Computed values

Compound  Space group  Theory  Result
Y5PtGa2  Pbam  r2SCAN  total DOS at the Fermi energy calculated with SOC 0.65 per eV per atom
La2Ir5Ga4  Fmmm  r2SCAN  EFG tensor eigenvalue Vzz for La -9.56 ×10²¹ V/m²; electric field gradient asymmetry η at the lanthanum nucleus 0.87; magnitude of e²qQ/h at the La site 47.6 MHz; highest La NQR frequency 9.37 MHz; EFG tensor eigenvalue Vzz for Ga -10.7 ×10²¹ V/m²; electric field gradient asymmetry η at the gallium nucleus 0.64
CaNi2TeO6  R3  HSE06  computed E_gap 3.90 eV
K2Li2ThTe4  C2/m  r²SCAN with spin–orbit coupling  spin-splitting energy ΔE (VB) 0.00 meV; k-linear spin-splitting coefficient of the valence band 0.00 eV Å; conduction-electron spin splitting 0.00 meV; CB spin-splitting coefficient α 0.00 eV Å
FeCoPd3  P21/m  r2SCAN  Fe magnetic moment 3.42 μ_B; Co magnetic moment 2.15 μ_B
CoIr6Pt  C2/m  r2SCAN  G 188 GPa; Young's modulus 475 GPa; Poisson's ratio 0.27; density ρ 20.9 g/cm^3; bulk modulus −V(∂P/∂V) 337 GPa; elastic anisotropy (universal index) 0.24
VNiPt4  C2/m  r2SCAN  mean Bader basin volume V_Bader of V 9.0 Å^3; mean Bader basin volume V_Bader of Ni 10.3 Å^3; mean Bader basin volume V_Bader of Pt 16.5 Å^3
CsZnFe2Cl8  C2/m  r²SCAN+U+rVV10  magnetization M 0.75 μB per atom
Sr(BrO3)2·H2O  C2/c  r²SCAN shifted to the HSE06 gap  lowest photon energy with direct absorption coefficient α_dir ≥ 1 μm⁻¹ 6.02 eV; computed absorption threshold measured from the band-gap energy 0.08 eV; lowest photon energy with direct absorption coefficient α_dir ≥ 10 μm⁻¹ 6.16 eV; α_dir(589 nm) 0.00 per μm; ideal solar cell efficiency for a 0.5 μm thick absorber with direct absorption only 0.0 %
Ti3PdN  Cmcm  r2SCAN  EFG tensor eigenvalue Vzz for N 0.31 ×10²¹ V/m²; electric field gradient asymmetry η at the nitrogen nucleus 0.85; magnitude of e²qQ/h at the N site 0.152 MHz; highest N NQR frequency 0.147 MHz
AgI4  P1  r²SCAN+rVV10 shifted to the HSE06 gap  RI (long-wavelength limit) 2.77; optical permittivity ε_opt 7.65; optical constant n at 589 nm 3.78; long-wavelength refractive-index anisotropy 1.340; optical birefringence at 589 nm 2.620; lowest photon energy with direct absorption coefficient α_dir ≥ 1 μm⁻¹ 1.98 eV
ordered NbTe1.5S0.5  P3m1  r²SCAN+rVV10  magnetization M 0.27 μB per atom
Li2CaMg2Si2  R-3m  HSE06  computed E_gap 0.16 eV
Ba2Ti3S8  C2/m  r²SCAN+rVV10  single-crystal elastic constant C11 91.3 GPa; single-crystal elastic constant C12 27.9 GPa; single-crystal elastic constant C13 49.9 GPa; single-crystal elastic constant C22 77.0 GPa; single-crystal elastic constant C23 46.2 GPa; single-crystal elastic constant C33 96.4 GPa
K3La3ZrO8  R-3m  r2SCAN  E_form -3.04 eV per atom
K3Na3VBr8  R-3m  r²SCAN+U+rVV10  hole effective mass in the ab plane 27 m_e; hole effective mass along [001] 27 m_e
AgGaO(SO4)  C2/c  r2SCAN  volume per atom 11.7 Å3/atom
C4H4BrN2NaO3  C2/c  r²SCAN+rVV10  mean Bader basin volume V_Bader of Na 8.6 Å^3; mean Bader basin volume V_Bader of C 5.7 Å^3; mean Bader basin volume V_Bader of O 17.7 Å^3; mean Bader basin volume V_Bader of N 13.5 Å^3; mean Bader basin volume V_Bader of H 4.0 Å^3; mean Bader basin volume V_Bader of Br 41.3 Å^3
Sc2MgAu3  P-3m1  r2SCAN  width of the hyperbolic frequency range 0.00 eV; mean imaginary part of the interband dielectric function from 800 to 2500 nm 29
Rh2Se3  Pbcn  r2SCAN  mean Bader basin volume V_Bader of Rh 15.7 Å^3; mean Bader basin volume V_Bader of Se 20.1 Å^3
SmFeC2  Amm2  r2SCAN  G 92.7 GPa; Young's modulus 230 GPa; Poisson's ratio 0.24; density ρ 7.30 g/cm^3; bulk modulus −V(∂P/∂V) 143 GPa; elastic anisotropy (universal index) 0.32
Na2TlMnCl6  R3  HSE06  computed E_gap 1.07 eV
UO2(O2)·4H2O  C2/c  r²SCAN+rVV10  VB1–VB2 splitting 0.00 eV
WMoCr14  P4/mmm  r2SCAN  mean Bader basin volume V_Bader of W 18.7 Å^3; mean Bader basin volume V_Bader of Mo 17.1 Å^3; mean Bader basin volume V_Bader of Cr 12.6 Å^3